1. NiAs-type BaO [P63/mmc], Sr on Ba's site, in the growth that favours it most: r2SCAN with HSE06 band edges ΔE_f(q = +2) with the Fermi energy at the VBM -0.30 eV, ΔE_f(q = +1) with the Fermi energy at the VBM -0.22 eV, ΔE_f(q = 0) with the Fermi energy at the VBM 0.16 eV
2. L-Mg2NF, N_{i}, in the growth that favours it most: r2SCAN with HSE06 band edges ΔE_f(q = +3) with the Fermi energy at the VBM 1.71 eV, ΔE_f(q = +2) with the Fermi energy at the VBM 1.59 eV, ΔE_f(q = +1) with the Fermi energy at the VBM 1.96 eV, ΔE_f(q = 0) with the Fermi energy at the VBM 3.94 eV, ΔE_f(q = -1) with the Fermi energy at the VBM 6.55 eV